PBEsol+SOC predicts that the point defect Na_Ta (site 1 of 2) in O11SrTa4 (P6322, #182) (1 of 8 replaced) has a cell spin magnetic moment of 3.99 μ_B, a maximum atom-resolved spin moment of 0.448 μ_B and a highest atom-resolved orbital moment mL in absolute value of 0.006 μ_B. DFT-r2SCAN gives Au2InPd (P4/mmm, #123) a unit-cell edge length a of 4.077 angstrom and a c lattice constant of 4.201 angstrom. DFT-r2SCAN gives the (110) surface of SrGeF6 (Fm-3m) (8.9 Å film) a surface energy σ of 0.60 J/m2. DFT-PBEsol predicts that the AlPd2SrZn (100) surface (I-4m2, #119) (d_slab = 8.3 Å) has a surface energy σ of 1.11 J/m2. DFT-PBEsol predicts that As substituting for Al in Nb3Al2C (P4132) (1 in 8) (remark: doubtful) has an energy of substitution of 0.57 eV. DFT-PBEsol predicts that a (100)-oriented slab of Ba3In2Pd7 (about 14 Å thick, orientation given in the ordered crystal's axes, with gallium in place of the outermost indium) (remark: doubtful: a label or description may not fit the structure that was computed) has a D(E) averaged from about 0.2 eV below to about 0.2 eV above EF of 0.455 states/eV per atom. DFT-r2SCAN predicts that the Ge2NSc2Y2 (100) surface (I4/mmm, #139) (d_slab = 10.6 Å) has an average nearest-neighbour interatomic distance of 2.467 angstrom, a z_max − z_min of the slab's atomic positions of 8.931 angstrom and a smallest interatomic separation of 2.149 angstrom. revTPSS predicts that PdAl5 (I4/mcm) has a D(E) averaged from about 0.4 eV below to about 0.4 eV above EF of 0.274 states/eV per atom. MACE-MPA-0 (machine-learned potential) gives the point defect V_Cu⁰ in CuScSrTe3 (Cmcm, #63) (supercell size: 36 atoms, reference: pure elements) a formation energy E_f of 0.11 eV. DFT-PBEsol predicts that the AlBaHSn (11-20) surface (P3m1, #156) (d_slab = 6.9 Å) (remark: doubtful) has a work function φ of 3.92 eV. MACE-MPA-0 (machine-learned potential) predicts that the (110) surface of MnCo4Al5 (P4/mmm) (6.0 Å film) has a surface energy σ of 1.99 J/m2. SOGGA predicts that NiTaV2 (Ama2, #40) has a volume per atom of 13.5 Å3/atom. DFT-HSE06 predicts that the point defect Sc_In in NaCl-type indium monoarsenide (1 of 16 replaced) has a D(E) averaged from about 0.4 eV below to about 0.4 eV above EF of 0.451 states/eV per atom. PET-OMAD-S+D3(BJ) (machine-learned potential) predicts that Sb substituting for Cu in CuCNS (P63mc) (1 in 8) has an energy of substitution of 2.34 eV. mBEEF gives Ge2InPd7 (I4/mmm, #139) (remark: doubtful: it includes the strain energy of another functional's geometry) a formation energy of -0.60 eV atom⁻¹. r2SCAN+rVV10 predicts that Fe substituting for Nb in Nb2AlC MAX phase (P63/mmc) (1 in 16) has an energy of substitution of 2.10 eV. DFT (LDA) predicts that the point defect V_Al⁰ (site 1 of 2) in Al4GaSe7 (Pmn21, #31) (24-atom supercell) (remark: doubtful: the average over energy may be far from the value at the Fermi level itself, and can even change the other way) has a D(E) averaged from about 0.4 eV below to about 0.4 eV above EF of 0.238 states/eV per atom. DFT-HSE06 gives a neutral N-on-Si antisite in Ti2SiN (P63/mmc) (32-atom cell, from the pure elements) (remark: doubtful: it includes the strain energy of another functional's geometry) a formation energy E_f of 1.23 eV. r2SCAN+rVV10 predicts that the point defect Li_Cu in Al7Cu (P4/mmm, #123) (1 of 4 replaced) (remark: doubtful) has a D(E) averaged from about 0.4 eV below to about 0.4 eV above EF of 0.325 states/eV per atom. PET-MAD-S 1.6 (machine-learned potential) gives a neutral C interstitial in Po (R-3m) (32-atom cell, from the pure elements) a formation energy E_f of 5.62 eV. r2SCAN+rVV10 predicts that the point defect Mn_Ge in dinickel germanide (P63/mmc, #194) (1 of 12 replaced) has a D(E) averaged from about 0.4 eV below to about 0.4 eV above EF of 0.554 states/eV per atom, a spin polarisation of the electronic states near the Fermi level of -4.88 %, a cell spin magnetic moment of 5.671 μ_B and a maximum atom-resolved spin moment of 3.855 μ_B. DFT-r2SCAN predicts that a neutral Au interstitial in Pd2Au3In (Fddd) (36-atom cell, from the pure elements) has a formation energy E_f of 3.46 eV. DFT-r2SCAN predicts that Al2Ni3PdZr2 (P3m1, #156) has a unit-cell edge length a of 4.121 angstrom and a c lattice constant of 8.240 angstrom. DFT-r2SCAN predicts that the AlHf2Ni2Sb (100) surface (I-42d, #122) (d_slab = 10.5 Å) has a surface energy σ of 2.09 J/m2. DFT-HSE06 gives the point defect Cd_Zn⁰ in CdSe2Zn (I-42d, #122) (32-atom supercell) an average outward relaxation of the first-neighbor shell around the defect of 0.146 angstrom and a displacement d_max of the most displaced host atom of 0.148 angstrom. HSE12s predicts that a sheet of TiSnS3Se (remark: doubtful) has a valence band maximum below the vacuum level of 6.61 eV. DFT-r2SCAN predicts that CoO6RhSr (P312, #149) has a D(E) averaged from about 0.4 eV below to about 0.4 eV above EF of 0.392 states/eV per atom, a spin polarisation of the electronic states near the Fermi level of -74.53 % and a maximum atom-resolved spin moment of 1.047 μ_B. r2SCAN+rVV10 gives Ti4FeRh (P4/mmm) a volume per atom of 14.5 Å3/atom. DFT-PBEsol predicts that Ag2AlBiS4 (Pmn21, #31) has a G_VRH of 11.10 GPa, a modulus of elasticity (Hill average) of 30.93 GPa and a Voigt-Reuss-Hill Poisson ratio ν_VRH of 0.393. DFT-r2SCAN predicts that LuNi (Pnma, #62) has a unit-cell edge length a of 6.903 angstrom, a b lattice parameter of 4.017 angstrom, a c lattice constant of 5.310 angstrom, a density of 10.54 g/cm3, an average nearest-neighbour interatomic distance of 2.631 angstrom and a smallest interatomic separation of 2.460 angstrom. DFT-PBEsol gives the point defect S_Pb⁰ (site 3 of 4) in Pb4S7Sn3 (Imm2, #44) (supercell size: 28 atoms, reference: pure elements) a formation energy E_f of 2.60 eV. optB86b-vdW predicts that Bi substituting for Sn (site 2 of 2) in Sn3Te4 (R-3m) (1 in 12) has a D(E) averaged from about 0.4 eV below to about 0.4 eV above EF of 0.503 states/eV per atom.